Simulation summary

[MACE-MPA-0 (machine-learned potential)] Fe3Ge2Mn3 (P-6m2): volume = 11.8 Å³ per atom
[PET-MAD-S 1.6 (machine-learned potential)] GeSeSnTe (Cm), 2/2 superlattice: ΔEf = -0.20 eV per atom
[HSE06@PBE] Ga2SeTe, freestanding sheet, bilayer, 180° twist, Se on top of Ga (remark: doubtful): VBM depth below vacuum = 5.18 eV
[PBE+D3(BJ)] AsCd2I, freestanding sheet, bilayer, 180° twist, I on top of As: interlayer binding energy of the bilayer = 0.195 J m-2
[PBE+D3(BJ)] zirconium disulfide (ZrS2), freestanding sheet, parallel bilayer, S-on-Zr stacking: VBM depth below vacuum = 6.38 eV
[PBE] Al2InGaP2As2 (P3m1), 3 + 3 superlattice: hole effective mass mh* harmonically averaged over directions = 0.281 m0
[LDA] YFeCuNi3 (P-6m2) (remark: doubtful: it includes the strain energy of another functional's geometry): ΔEf = -0.23 eV per atom
[r2SCAN] MgLaScO4 (P4/nmm), 2 + 2 superlattice: volume = 12.2 Å³ per atom